First-principles data

Nb in Im-3m, (100) surface, 16.5 Å slab, relaxed in the 1×1 cell, cut between atomic planes 1.65 Å apart, for the Nb atom 1.43 Å below the outermost atom | r2SCAN | atomic displacement along the outward surface normal from the bulk-truncated position 0.00 Å | in-plane displacement from the bulk position 0.00 Å | Bader charge 0.00 e | closest Nb–Nb separation 2.737 Å
ruthenium metal in P6₃/mmc, [12̄10]-oriented step edge, as found on vicinal surfaces inclined toward (101̄0), on the (101̄1) face, 10-fold coordinated Ru atom (cutoff 3.15 Å) on the unreconstructed (404̄3) vicinal surface, monolayer-high steps, 18.2 Å wide terraces with closely spaced top two planes, edge termination second lowest in PBEsol energy, with 6-fold coordinated Ru as its least coordinated atom | PBEsol | outward displacement from the bulk position normal to the vicinal surface 0.02 Å | mean signed deviation of bond lengths from their bulk values -0.5 % | centroid of the occupied d-projected DOS with respect to E_F -2.97 eV
MoSi2, step along [1-11] on the (110) surface, C11b structure, unreconstructed, one layer high, from the vicinal (3 2 -1) surface with terraces 9.8 Å wide, second lowest-energy edge termination in PBEsol at midway chemical potentials, whose least coordinated atom is Si with 5 neighbours, with 1 more Si atom per period than the crystal and its terraces would have, for the Si atom with 7 neighbours within 3.13 Å | PBEsol | outward displacement from the bulk position normal to the vicinal surface -0.05 Å | mean signed deviation of bond lengths from their bulk values -0.3 %
tantalum metal in Im3̄m, step edge parallel to [11̄1] between (110) terraces, unreconstructed monatomic step, vicinal (3 2 1̄) surface, terrace width 6.7 Å, Ta atom with coordination number 12 (cutoff 3.41 Å) | PBEsol | outward displacement from the bulk position normal to the vicinal surface 0.03 Å | mean signed deviation of bond lengths from their bulk values -0.2 % | centroid of the occupied d-projected DOS with respect to E_F -1.67 eV
gallium antimonide (110) surface in F4̄3m, 19.5 Å thick slab, relaxed (1×1) surface cell, cleaved between planes 2.17 Å apart, both surfaces terminated by Ga and Sb, Ga atom 2.34 Å below the topmost atom | r2SCAN | atomic displacement along the outward surface normal from the bulk-truncated position 0.09 Å | in-plane displacement from the bulk position 0.03 Å | Bader charge 0.34 e | nearest Ga–Sb separation 2.665 Å
NiAl in Pm-3m, step along [1-10] on the (110) surface, unreconstructed, one layer high, from the vicinal (2 2 -1) surface with terraces 5.7 Å wide, lowest-energy edge termination in PBEsol at midway chemical potentials, whose least coordinated atom is Al with 7 neighbours, with 0.5 more Al atoms per period than the crystal and its terraces would have, for the Al atom with 7 neighbours within 2.98 Å | PBEsol | outward displacement from the bulk position normal to the vicinal surface -0.11 Å | mean signed deviation of bond lengths from their bulk values -1.4 %
WC in P-6m2, (0001) surface, WC-type structure, 17.0 Å slab, relaxed in the 1×1 cell, cut between atomic planes 1.42 Å apart, with C outermost on one side and W on the other, on the side cut with C outermost, for the W atom 1.08 Å below the outermost atom | r2SCAN | atomic displacement along the outward surface normal from the bulk-truncated position 0.06 Å | in-plane displacement from the bulk position 0.00 Å | Bader charge 1.60 e | nearest W–C separation 1.999 Å
Rh in Fm-3m, open step along [11-2] on the (111) surface, unreconstructed, one layer high, from the vicinal (243) surface with terraces 8.0 Å wide, for the Rh atom with 10 neighbours within 3.20 Å | PBEsol | outward displacement from the bulk position normal to the vicinal surface 0.03 Å | mean signed deviation of bond lengths from their bulk values -0.2 % | centroid of the occupied d-projected DOS with respect to E_F -2.73 eV
NiSi2, B step (close-packed, with a triangular microfacet) on the (111) surface, fluorite structure, unreconstructed, terrace ending in a whole Si-Ni-Si layer, one layer high, from the vicinal (221) surface with terraces 11.0 Å wide, second lowest-energy edge termination in PBEsol at midway chemical potentials, whose least coordinated atom is Ni with 4 neighbours, with 1 fewer Si atom per period than the crystal and its terraces would have, for the Ni atom with 4 neighbours within 2.80 Å | PBEsol | outward displacement from the bulk position normal to the vicinal surface -0.23 Å | mean signed deviation of bond lengths from their bulk values -3.5 % | centroid of the occupied d-projected DOS with respect to E_F -2.13 eV
titanium disilicide (011) surface in Fddd, C54 structure, axes b < a < c, 16.7 Å slab, relaxed in the 1×1 cell, cut between atomic planes 2.08 Å apart, with Ti and Si outermost on both sides, for the Ti atom 1.95 Å below the outermost atom | r2SCAN (remark: r2SCAN probably overstates the clean faces' magnetism) | atomic displacement along the outward surface normal from the bulk-truncated position 0.08 Å | in-plane displacement from the bulk position 0.03 Å | Bader charge 1.23 e | nearest Ti–Si separation 2.563 Å
aluminum in Fm3̄m, type A step (close-packed edge, {100}-type riser) between (111) terraces, unreconstructed monatomic step, vicinal (335) surface, terrace width 9.0 Å, averaged over Al atoms with coordination number 9 (cutoff 3.41 Å) | PBEsol | outward displacement from the bulk position normal to the vicinal surface 0.00 Å | mean signed deviation of bond lengths from their bulk values -0.5 %
silicon carbide (110) surface in F4̄3m, 18.5 Å thick slab, relaxed (1×1) surface cell, cleaved between planes 1.54 Å apart, both surfaces terminated by Si and C, Si atom 1.47 Å below the topmost atom | r2SCAN | atomic displacement along the outward surface normal from the bulk-truncated position 0.06 Å | in-plane displacement from the bulk position 0.00 Å | Bader charge 2.76 e | nearest Si–C separation 1.849 Å
copper in Fm3̄m, non-close-packed step running along [112̄] on the (111) surface, unreconstructed monatomic step, vicinal (243) surface, terrace width 7.6 Å, Cu atom with coordination number 8 (cutoff 3.03 Å) | PBEsol | outward displacement from the bulk position normal to the vicinal surface -0.09 Å | mean signed deviation of bond lengths from their bulk values -1.2 % | centroid of the occupied d-projected DOS with respect to E_F -2.52 eV
carbon (111) surface in Fd3̄m, 18.5 Å thick slab, relaxed (1×1) surface, cleaved between atomic layers 1.54 Å apart, C atom 2.00 Å below the topmost atom | r2SCAN | atomic displacement along the outward surface normal from the bulk-truncated position -0.01 Å | in-plane displacement from the bulk position 0.00 Å | Bader charge -0.01 e | closest C–C separation 1.535 Å | on-site magnetic moment m 0.14 μB
cobalt disilicide, type A step (close-packed edge, {100}-type riser) between (111) terraces, fluorite structure, unreconstructed, terrace ending in a whole Si-Co-Si layer, one layer high, from the vicinal (335) surface with terraces 11.9 Å wide, second lowest-energy edge termination in PBEsol at midway chemical potentials, whose least coordinated atom is Si with 5 neighbours, stoichiometric, for the Si atom with 5 neighbours within 2.76 Å | PBEsol | outward displacement from the bulk position normal to the vicinal surface -0.08 Å | mean signed deviation of bond lengths from their bulk values -2.2 %
platinum in Fm3̄m, kink in the close-packed type-B ledge, whose riser is a triangular microfacet, on the (111) surface, stepped and kinked (17 19 9) surface, not reconstructed, inter-kink distance = 12.5 Å, terrace width = 8.0 Å, at the Pt site coordinated by 8 atoms within 3.32 Å | PBEsol | outward displacement from the bulk position normal to the vicinal surface -0.11 Å | mean signed deviation of bond lengths from their bulk values -1.4 % | centroid of the occupied d-projected DOS with respect to E_F -2.72 eV